First-principles data

Calculations on C16H6S6 in C2/c (at 6 GPa) with LDA yield a theoretical bandgap energy of 0.93 eV.
Calculations on AuCu3S2 in R32 (+4.5% uniaxial strain along [0001]) with N12-SX yield a theoretical bandgap energy of 2.05 eV.
With r²SCAN+D3(BJ), we obtain for zirconium(IV) molybdate in C2/m (+1.6% uniaxial strain along [001]) a theoretical bandgap energy of 3.32 eV.
With rMS-RPBEl, we obtain for Pb2Si5C5Sn2 in R3m (on the lattice of Ge2Si5C5Sn2) a theoretical bandgap energy of 0.00 eV.
Calculations on Co3FeB4 in Pm (-0.75% uniaxial strain along [010]) with PBEsol+DMFT yield a theoretical bandgap energy of 0.00 eV.
With HSE06, we obtain for MgCdCo2Ni2In2 in P-4m2 (at 2 GPa) a theoretical bandgap energy of 0.00 eV.
With LC-ωPBE, we obtain for C4H12F4O2Te2Pb2 in P-1 (at 4.5 GPa) a theoretical bandgap energy of 9.38 eV.
With HSE06, we obtain for Ga2Cd2O5 in R3m (+1.8% shear strain between [0001] and [11-20]) a theoretical bandgap energy of 1.35 eV.
Calculations on BaSb3 in P21/c (-3.6% biaxial strain in the (001) plane, other dimensions held) with HSE06 yield a theoretical bandgap energy of 0.70 eV.
With LDA, we obtain for NbScSr2O6 in P4/mbm a theoretical bandgap energy of 0.87 eV.
With rVV10, we obtain for C12H12S4 in P21/c (at 8 GPa) (remark: doubtful: the cell isn't fully relaxed) a theoretical bandgap energy of 0.75 eV.
With HSE06, we obtain for Al2ZnTa in P4/mmm a theoretical bandgap energy of 0.00 eV.
With HSE06, we obtain for ZnCdO2 in P3m1 (-1% uniaxial strain along [1-100]) a theoretical bandgap energy of 1.27 eV.
With HSE06, we obtain for BaLaFe2O6 in P4/mmm a theoretical bandgap energy of 0.00 eV.
Calculations on GeBi4Se7 in P-3m1 with HSE12s yield a theoretical bandgap energy of 0.82 eV.
With HSE06, we obtain for Ni2Pd2CoMn in P2/m a theoretical bandgap energy of 0.00 eV.